Simulation summary

- amorphous InGaZnO4, O atom (bonded to 4 Zn; 2.74 Å from the defect) at interstitial H (charge -1; as H on metal; nearest metals Zn at 1.6 Å, Zn at 1.7 Å, Zn at 3.0 Å, Ga at 3.1 Å and Zn at 3.2 Å): r2SCAN (remark: such values missed their lab check; a learned potential made the glass; usually not the lowest form at this charge) nuclear quadrupole coupling constant C_Q of ¹⁷O -1.97 MHz, asymmetry parameter η of the electric field gradient tensor 0.35
- a-SiO2 (4.1 Si-CH3/nm²), etch step (*O)3Si(CH3) + HF(g) + HF(g) → (*O)2SiF(CH3) + *OH + HF(g) (HF breaking the Si-O back bond, with a second HF as the proton's relay), at the Si atom initially coordinated to three O at 1.61, 1.64 and 1.66 Å and one C at 1.84 Å, breaking the 1.66 Å bond, 1.45 nm² supercell: HSE06-D3(BJ)//r2SCAN+rVV10 with a ωB97M-V cluster correction (remark: not checked against measurements; a better way to the gas may need less; may include the release of crowding strain; one patch of a glass that a learned potential made; one site of one small amorphous model) desorption energy of the gas-phase product 0.34 eV